First-principles data

At the SCAN level, half-Heusler ScPdBi shows a formation energy of -0.99 eV atom⁻¹. At the DFT (r2SCAN) level, FeRh3 in P-6m2 shows a formation energy of -0.01 eV atom⁻¹. At the DFT (r2SCAN) level, Ag2Nb3TeS6 in Amm2, no. 38 shows a formation energy of -0.97 eV atom⁻¹. According to DFT (r2SCAN), Ba2AgO3 in Immm, no. 71 has a formation energy of -2.04 eV atom⁻¹.